Simulation summary

C2H7N3O2 (space group P-1, triclinic) by rVV10 → me* 3.35 m0
bismuth orthoniobate (space group Cmc21, orthorhombic), -1.5% biaxial strain in the (001) plane by DFT-PBEsol (remark: doubtful) → me* 0.74 m0
potassium silver bromide K2AgBr7 (space group I4/mmm, tetragonal) by DFT-PBEsol → me* 0.12 m0
hafnium platinum selenide HfPt2Se6 (space group C2/m, monoclinic) by r2SCAN+D3(BJ) → me* 0.61 m0
rubidium calcium magnesium arsenide Rb2CaMgAs2 (space group P-4m2, tetragonal) by DFT-PBEsol → me* 0.15 m0
potassium barium phosphide KBaP (space group F-43m, cubic), +1.2% biaxial strain in the (110) plane by DFT-PBEsol → me* 0.25 m0
ordered Cs0.5Na0.5Br (space group P4/nmm, tetragonal) by optB88-vdW → me* 0.35 m0
barium zirconium titanium oxide Ba3ZrTi2O9 (space group Pmm2, orthorhombic) by DFT-r2SCAN → me* 0.81 m0
CH7P7O4 (space group Pc) by DFT-r2SCAN → me* 2.57 m0
ordered Hg0.25Cd0.75S (space group R3m, rhombohedral), on the lattice of HgZn3S4 by AM05 → me* 0.12 m0
tin bismuth niobium oxide Sn2BiNbO6 (space group R3, rhombohedral), +3% uniaxial strain along [11-20] by rev-vdW-DF2 (remark: doubtful) → me* 1.53 m0
Ga4TeSeS2 (space group P1) by r2SCAN+D3(BJ) (remark: doubtful) → me* 0.29 m0